Calculated properties

SSe3W2 in P3m1, trigonal, neutral Se-on-S antisite (Se_S), 24 atoms per supercell, pure elements as reference | BLYP (remark: doubtful: it includes the strain energy of another functional's geometry) | E_f: 0.60 eV